First-principles data

Task: estimate the PBE result for the neutral V_Pb defect in PbLi4Se2I2 in P4/mmm (pure-element reservoirs, 36-atom supercell) (remark: doubtful: it includes the strain energy of another functional's geometry).
Answer: formation energy E_f 2.38 eV

Task: estimate the PET-MAD-S 1.6 (machine-learned potential) result for a neutral Pd vacancy (12-fold site) in Pd5CdAs in P4/mmm (28-atom cell, from the pure elements).
Answer: formation energy E_f 1.20 eV

Task: estimate the PET-OMat-S (machine-learned potential) result for the neutral V_Ge defect (site 2 of 2) in GeSi2N4 in Pm (pure-element reservoirs, 28-atom supercell).
Answer: formation energy E_f 8.69 eV

Task: estimate the PBEsol result for a neutral W vacancy in WMoN2 in P63/mmc (32-atom cell, from the pure elements).
Answer: formation energy E_f 0.63 eV

Q: What does PBE give for the neutral O_i defect in SiGe in P1 (32-atom simulation cell, Si-rich chemical potentials) (remark: doubtful: it includes the strain energy of another functional's geometry)?
A: The formation energy E_f is -2.65 eV.

Task: estimate the optB86b-vdW result for the neutral Zr_Ti defect in TiZrS4 in P-3m1 (pure-element reservoirs, 24-atom supercell) (remark: doubtful: it includes the strain energy of another functional's geometry).
Answer: formation energy E_f -0.72 eV

Q: What does PET-OMat-S (machine-learned potential) give for the neutral Li_i defect in Si2CGe in P-4m2 (pure-element reservoirs, 32-atom supercell)?
A: The formation energy E_f is 0.45 eV.

Q: What does SevenNet-l3i5 (machine-learned potential) give for the neutral V_O defect (next to 2 Ge and 1 Si) in GeSiO4 in P21/c (pure-element reservoirs, 36-atom supercell)?
A: The formation energy E_f is 4.52 eV.

Task: estimate the SevenNet-l3i5 (machine-learned potential) result for the neutral V_Mg defect (site 1 of 3) in ZnMg2O3 in P2/m (pure-element reservoirs, 24-atom supercell).
Answer: formation energy E_f 7.23 eV

Task: estimate the r2SCAN result for the neutral V_Ba defect in NiRuBaAs2 in I-4m2 (pure-element reservoirs, 25-atom supercell).
Answer: formation energy E_f 2.28 eV

Q: What does PET-MAD-S 1.6 (machine-learned potential) give for a neutral O interstitial in CuO in P42/mmc (32-atom cell, Cu-rich)?
A: The formation energy E_f is 3.14 eV.

Q: What does vdW-DF-C09 give for the neutral Si_i defect in SnSi2Ge3 in I-4m2 (pure-element reservoirs, 54-atom supercell) (remark: doubtful: it includes the strain energy of another functional's geometry)?
A: The formation energy E_f is 3.12 eV.

Q: What does PBE give for the neutral N_i defect in InSc2N3 in P-3m1 (biaxial ε∥ = +3% in (0001) ({111} in cubic indices), 24 atoms/cell, μi from the pure elements) (remark: doubtful: it includes the strain energy of another functional's geometry)?
A: The formation energy E_f is 3.72 eV.

Q: What does PBEsol give for the neutral V_Fe defect in L10 FeNi in P4/mmm (32-atom supercell at -4.5% equibiaxial strain parallel to (001), Fe-rich growth conditions)?
A: The formation energy E_f is 1.63 eV.

Task: estimate the PBE result for the neutral Ti_Zr defect in TiZrC2 in R-3m (pure-element reservoirs, 28-atom supercell).
Answer: formation energy E_f 0.19 eV

Task: estimate the PET-OMAD-S (machine-learned potential) result for the neutral Ti_Mo defect (site 1 of 2) in Mo2TiWTe8 in Pmm2 (pure-element reservoirs, 24-atom supercell) (remark: doubtful: it includes the strain energy of another functional's geometry).
Answer: formation energy E_f -1.07 eV

Q: What does PBE give for the neutral Pt_Ge defect in PdPtGeSi in Pmn21 (pure-element reservoirs, 32-atom supercell) (remark: doubtful: it includes the strain energy of another functional's geometry)?
A: The formation energy E_f is 0.36 eV.

Q: What does PBE give for the neutral S_i defect in Sr4Se3S in Pm-3m (pure-element reservoirs, 32-atom supercell)?
A: The formation energy E_f is 0.93 eV.

Q: What does PBE give for the neutral V_O defect (next to 1 W) in MoWO6 in P4/nmm (pure-element reservoirs, 32-atom supercell) (remark: doubtful: it includes the strain energy of another functional's geometry)?
A: The formation energy E_f is 2.22 eV.

Q: What does PBEsol give for the neutral V_Al defect (next to 8 Al and 4 Cu) in CuAl2 in Pmmm (36-atom simulation cell, Al-rich chemical potentials)?
A: The formation energy E_f is 0.74 eV.

Task: estimate the PBEsol result for the neutral V_Li defect in Nb2LiNaO6 in R3 (pure-element reservoirs, 40-atom supercell).
Answer: formation energy E_f 4.98 eV

Task: estimate the r2SCAN result for the neutral V_As defect in Nb2CAs MAX phase in P63/mmc (pure-element reservoirs, 32-atom supercell).
Answer: formation energy E_f 2.54 eV

Task: estimate the PET-OMat-S (machine-learned potential) result for the neutral Vac_V defect in MnV3Ta2 in R-3m (pure-element reservoirs, 24-atom supercell).
Answer: formation energy E_f 2.99 eV

Q: What does PET-OMat-S (machine-learned potential) give for the neutral Al_i defect in Al7GaN6P2 in P1 (pure-element reservoirs, 32-atom supercell)?
A: The formation energy E_f is 2.39 eV.

Q: What does PBEsol give for a neutral O vacancy (3-fold site) in TiO2 in Pnma (24-atom cell, O-rich) (remark: doubtful: it includes the strain energy of another functional's geometry)?
A: The formation energy E_f is 5.26 eV.

Task: estimate the optB88-vdW result for a neutral Ti interstitial in TiMoS4 in P-6m2 (24-atom cell, from the pure elements) (remark: doubtful: it includes the strain energy of another functional's geometry).
Answer: formation energy E_f -1.96 eV

Q: What does PBEsol give for the neutral V_Zn defect (next to 4 Te) in Zn5SSe2Te2 in Cm (pure-element reservoirs, 30-atom supercell)?
A: The formation energy E_f is 1.58 eV.

Q: What does LDA give for the neutral V_Co defect in Co2YGe2 in I4/mmm (pure-element reservoirs, 25-atom supercell) (remark: doubtful: it includes the strain energy of another functional's geometry)?
A: The formation energy E_f is 0.86 eV.

Q: What does LDA give for the neutral V_Mg defect (site 2 of 3) in ZnMg5S6 in Cmmm (pure-element reservoirs, 24-atom supercell) (remark: doubtful: it includes the strain energy of another functional's geometry)?
A: The formation energy E_f is 5.48 eV.

Task: estimate the r2SCAN result for a neutral Fe vacancy in MnP-type FeP in Pnma (32-atom cell, Fe-rich) (remark: doubtful: it includes the strain energy of another functional's geometry).
Answer: formation energy E_f 1.46 eV

Q: What does PBE+D3(BJ) give for a neutral O vacancy in AgAuO in Cmme (24-atom cell, from the pure elements) (remark: doubtful: it includes the strain energy of another functional's geometry)?
A: The formation energy E_f is 0.24 eV.

Task: estimate the MACE-MPA-0+D3(BJ) (machine-learned potential) result for the neutral P_Al defect in AlIn3P3Sb in R3m (pure-element reservoirs, 32-atom supercell).
Answer: formation energy E_f 2.33 eV